Computed values

* Cr₂NbV₃(PO₄)₆ (#1): r²SCAN+U shear modulus 54.6 GPa, elastic modulus 144 GPa, ν 0.32, mass density 3.40 g/cm3, bulk modulus B 133 GPa, elastic anisotropy (universal index) 0.18